{"formula": "Co at the Σ5 (001) twist grain boundary in fcc Ir", "case": "one solute atom per 0.74 nm²", "xc": "DFT-PBEsol", "remark": "the same calculation in r2SCAN missed its lab check", "lowest segregation energy, referenced to a substitutional site in bulk Ir (negative values favour segregation) [eV]": -0.23}